{"compound": "C₄H₄As₈", "space_group": "P2₁/c, #14", "method": "HSE12", "calculated band gap [eV]": 0.98}
{"compound": "Ag₄Fe₂Sn₂Se₇S", "space_group": "Pm, #6", "method": "OFR2", "net moment [μB per atom]": 0.00}
{"compound": "Ni₂CoCuSn₄", "space_group": "P3̄m1, #164", "method": "SCAN+rVV10", "density of states within about 0.2 eV of the Fermi level [states/eV per atom]": 0.563}
{"compound": "RuPd₃Ir₂Si₃", "space_group": "Imm2, #44", "method": "DFT-r2SCAN", "calculated band gap [eV]": 0.00}
{"compound": "NpO2", "space_group": "Fm-3m", "method": "PBEsol+SOC", "net moment [μB per atom]": 0.89}
{"compound": "ErNiGa₅", "space_group": "P4/mmm, #123", "system": "on the lattice of ScNiGa5", "method": "DFT-r2SCAN", "net moment [μB per atom]": 0.37}
{"compound": "CsRb₃Mg₂Sn₂", "space_group": "Pm, #6", "method": "PET-OMAD-S (machine-learned potential)", "remark": "without LO-TO splitting", "top optical phonon [cm⁻¹]": 304}
{"compound": "CTe₂", "space_group": "Pbcn, #60", "method": "DFT-HSE06", "calculated smallest direct gap [eV]": 1.368}
{"compound": "Ga₂Te₃", "space_group": "I4₁md, #109", "experiment": "Ga2Te3 (α, F-43m): formation enthalpy -239 kJ/mol", "method": "PET-MAD-S 1.6+D3(BJ) (machine-learned potential)", "energy of formation [eV per atom]": -0.37}
{"compound": "AlPb₂NbO₆", "space_group": "Amm2, #38", "method": "DFT-HSE06", "calculated band gap [eV]": 2.50}
{"compound": "Sr₃As₂O₄Te₂", "space_group": "R3̄m, #166", "method": "HISS+SOC", "calculated band gap [eV]": 2.15}
{"compound": "CBr₂OS", "space_group": "P2₁/c, #14", "method": "rVV10", "remark": "doubtful", "lattice constant b [Å]": 10.65}
{"compound": "La₂InO₂", "space_group": "I4/mmm, #139", "system": "-1.6% biaxial strain in the (001) plane", "method": "DFT-PBEsol", "volume [Å³ per atom]": 23.0}
{"compound": "SnZn4SeTe4", "space_group": "I4/mmm", "method": "DFT-r2SCAN", "volume [Å³ per atom]": 24.2}
{"compound": "Nb2Mo5Co", "space_group": "Pmmm", "method": "DFT-PBEsol", "density of states within about 0.2 eV of the Fermi level [states/eV per atom]": 0.650, "spin polarisation near the Fermi level [%]": -5.93, "shear modulus (Hill average) [GPa]": 100.2, "Young's modulus (Hill average) [GPa]": 264.7, "largest spin moment on one atom [μB]": 1.250, "Poisson's ratio (Hill average)": 0.321}
{"compound": "CuHg2ScSe4", "space_group": "Cm", "method": "DFT-r2SCAN", "volume [Å³ per atom]": 26.7}
{"compound": "Pb₂Y₂ZnW₂O₁₂", "space_group": "R3̄, #148", "system": "-0.5% biaxial strain in the (0001) plane", "method": "SevenNet-l3i5 (machine-learned potential)", "energy relative to the unstrained cell [meV/atom]": 0.504, "mean in-plane stress, positive in tension [GPa]": -1.230}
{"compound": "Cd₅HgS₃Te₃", "space_group": "Cm, #8", "method": "M06-SX", "calculated smallest direct gap [eV]": 1.154}
{"compound": "SrCaCu₄O₆", "space_group": "Pmm2, #25", "method": "DFT-r2SCAN", "energy of formation [eV per atom]": -1.55}
{"compound": "ScNb₂Al₄", "space_group": "I4/mmm, #139", "method": "DFT-r2SCAN", "density of states within about 0.2 eV of the Fermi level [states/eV per atom]": 0.404}
{"compound": "Ta₂Cr₃C₂N₃", "space_group": "P3m1, #156", "system": "-2.25% biaxial strain in the (0001) plane, other dimensions held", "method": "DFT-r2SCAN", "mean distance to the nearest neighbour [Å]": 2.052, "shortest distance from Ta to its first shell of neighbours [Å]": 2.186, "longest distance from Ta to its first shell of neighbours [Å]": 2.223}
{"compound": "Cr₃Au", "space_group": "Pm3̄n, #223", "system": "on the lattice of V3Au", "method": "DFT-r2SCAN", "net moment [μB per atom]": 0.78}
{"compound": "Mg₂ZnHg₄Te₇", "space_group": "R3m, #160", "method": "PET-MAD-S 1.6 (machine-learned potential)", "elastic constant C44 [GPa]": 10.47, "Poisson's ratio (Hill average)": 0.356, "longitudinal speed of sound in a polycrystal [km/s]": 2.963, "transverse speed of sound in a polycrystal [km/s]": 1.401, "elastic Debye temperature [K]": 144.9}
{"compound": "Hf₄BP₃", "space_group": "Pm3̄m, #221", "method": "vdW-DF3-opt1", "Poisson's ratio (Hill average)": 0.253, "longitudinal speed of sound in a polycrystal [km/s]": 5.328, "transverse speed of sound in a polycrystal [km/s]": 3.062, "elastic Debye temperature [K]": 396.4}